Simulation summary

Crystal	Space group	System	Functional	Remark	Result
Ir₃AgCu₂Al₂	Pmmm, #47	-	DFT (PBEsol)	without LO-TO splitting	top zone-centre optical mode 379 1/cm
Ag₂Cu₅	R3̄m, #166	-	EAM (force field)	-	Hill-averaged shear modulus GH 48.18 GPa; aggregate Young's modulus Y (VRH) 130.0 GPa; E − E(I4/mmm) 35.39 meV per atom; Poisson's ratio (Voigt–Reuss–Hill average) 0.349; longitudinal sound speed in the polycrystalline material 4.720 km/s; transverse elastic wave velocity in the polycrystal 2.270 km/s
Hf₂TiMoN₂	Amm2, #38	-	DFT (PBEsol)	-	average volume per atom 13.5 Å3/atom
Mg₃Nb₆O₁₁	P3̄m1, #164	biaxially strained by +1.5% in the (101̄0) plane	hybrid DFT (HSE06)	-	calculated direct band gap 1.650 eV; strain energy 5.726 meV per atom; average in-plane normal stress (+ tensile, − compressive) 5.463 GPa
Sc₂Si₂O₇	P2₁/c, #14	-	MACE-MPA-0 (machine-learned potential)	-	formation enthalpy -3.33 eV atom⁻¹
Zr₂NiAu	Pmc2₁, #26	-	DFT (PBEsol)	-	average volume per atom 18.1 Å3/atom
Ca₃MgMo₄O₁₆	C2, #5	shear strain of +4.5% between the [001] and [010] directions	DFT (LDA)	-	calculated direct band gap 2.853 eV
Zr₂InTe₄	P2/m, #10	-	r2SCAN+SOC	-	N(E) within ~0.2 eV of EF 0.449 states/eV per atom
PbTa₂O₆	P3̄1m, #162	-	rMS-RPBEl	doubtful: it includes the strain energy of another functional's geometry	formation enthalpy -2.32 eV atom⁻¹
Ti₅Mn₄Co	P4/mmm, #123	-	PET-OMat-S (machine-learned potential)	without LO-TO splitting	top zone-centre optical mode 312 1/cm
BaRhBiO₆	P3̄1c, #163	-	BEEF-vdW	-	maximum site-projected spin moment 1.003 μB
CsInS₂	R3̄m, #166	-	AK13	-	electron effective mass 0.60 m_e